DFT results

According to GGA-PBE, ordered MgSe0.25Te0.75 (Cm, no. 8) ((001) biaxial strain, ε = +1.5%) has a longest distance from Se to its first shell of neighbours of 2.683 Å and a strain normal to the (001) plane of -1.699 %.

At the PBE+D3(BJ) level, ordered WS1.25Se0.75 (Pm, no. 6) ((001) biaxial strain, ε = +1%) shows a longest distance from Se to its first shell of neighbours of 2.536 Å and a strain normal to the (001) plane of -0.342 %.

At the PBE+D3(BJ) level, Mo2NbSe8W (Imm2, no. 44) ((010) biaxial strain, ε = +0.75%) shows a longest distance from Se to its first shell of neighbours of 2.590 Å and a strain normal to the (010) plane of -0.288 %.

According to GGA-PBE, Ge3SSeTe (P3m1, no. 156) ((11-20) biaxial strain, ε = -1.5%) (remark: doubtful) has a longest distance from Se to its first shell of neighbours of 3.085 Å.

According to r²SCAN, ordered GeS0.5Se1.5 (C2, no. 5) ((001) biaxial strain, ε = +2.4%) has a longest distance from Se to its first shell of neighbours of 2.379 Å and a strain normal to the (001) plane of -2.288 %.

At the r2SCAN+D3(BJ) level, HfPtSe4 (C2/m, no. 12) ((100) biaxial strain, ε = -1%) shows a longest distance from Se to its first shell of neighbours of 2.657 Å and a strain normal to the (100) plane of 0.789 %.

According to GGA-PBE, ordered PbS0.75Se0.25 (Cmmm, no. 65) ((001) biaxial strain, ε = +1.5%) has a longest distance from Se to its first shell of neighbours of 3.107 Å and a strain normal to the (001) plane of -1.083 %.

According to GGA-PBE, GaAlSe3 (C2/m) (at 0.5 GPa) has a longest distance from Se to its first shell of neighbours of 2.641 Å and a change in volume of -0.860 %.

According to r²SCAN, Sn3Ge4SeTe6 (Cm) (-1% biaxial strain in the (001) plane) has a longest distance from Se to its first shell of neighbours of 3.317 Å and a strain normal to the (001) plane of 0.967 %.

According to GGA-PBEsol, MoO9Se2 (Cmmm, no. 65) (P = 3 GPa) has a longest distance from Se to its first shell of neighbours of 1.831 Å and a change in volume of -2.297 %.

At the PBE+D3(BJ) level, ordered MoSe1.5Te0.5 (Imm2, no. 44) ((010) biaxial strain, ε = +0.75%) shows a longest distance from Se to its first shell of neighbours of 2.546 Å and a strain normal to the (010) plane of -0.334 %.

At the DFT-LDA level, Cu2In2SSe3 (C2, no. 5) ((100) biaxial strain, ε = +3%) shows a longest distance from Se to its first shell of neighbours of 2.613 Å and a strain normal to the (100) plane of -4.130 %.